{"formula": "monoclinic Fe5Co4Ge (510) surface", "sg": "C2/m, #12", "xc": "r2SCAN meta-GGA", "work function [eV]": 4.8}
{"formula": "monoclinic CaLaMgTaO6", "sg": "P2_1, #4", "xc": "r²SCANh", "total magnetic moment per atom [Bohr magnetons per atom]": 0.0}
{"formula": "tetragonal CuAl3As2Se2", "sg": "P-4m2, #115", "xc": "r2SCAN meta-GGA", "electronic contribution to the dielectric constant from r2SCAN": 7.59}
{"formula": "tetragonal BaAg6Ge2", "sg": "P4/mmm, #123", "xc": "r²SCAN+rVV10", "ΔEf [eV per atom]": -0.2}